HSE06 predicts that a thin film exposing the (100) face of BaPtAuBi₂ (thickness ≈ 10 Å, indices referred to the ordered cell, As substituted for the outermost Bi) has a density of states within about 0.2 eV of the Fermi level of 0.325 states/eV per atom.
LDA predicts that Rh₂CuAl₈ (C2/m, no. 12) (remark: doubtful: it includes the strain energy of another functional's geometry) has an energy of formation of -0.47 eV per atom.
r2SCAN gives a substitutional Si impurity at the Al site (SiAl) in Hf₃AlN (Cmcm, no. 63) (1 in every 6 substituted) a density of states within about 0.4 eV of the Fermi level of 0.452 states/eV per atom.
HSE06 gives NaBa₃RuO₆ (R3̄c, no. 167) (remark: not the ground state) a calculated widest gap near the Fermi level of 2.490 eV, a calculated gap between filled and empty levels of 2.490 eV and a largest spin moment on one atom of 1.873 μB.
r2SCAN gives the (010) surface plane of Hf₂Se₃ (P2₁/m, no. 11) (5.5 Å thick film) a surface energy of 0.82 J/m².
r2SCAN+rVV10 gives a substitutional Fe impurity at the Ge site (FeGe) in LiNbO3-type zinc metagermanate (R3c, no. 161) (1 in every 8 substituted) a net spin moment of the cell of 4 μB and a largest spin moment on one atom of 3.443 μB.
r2SCAN gives Ca2CrNbO6 (P21/c) (remark: not the ground state) a largest spin moment on one atom of 2.506 μB.
r2SCAN+D3(BJ) gives a substitutional Te impurity at the S site (TeS) (next to 1 Ca and 3 Mo) in Chevrel phase CaMo₆S₈ (1 in every 16 substituted) a substitution energy of 1.88 eV.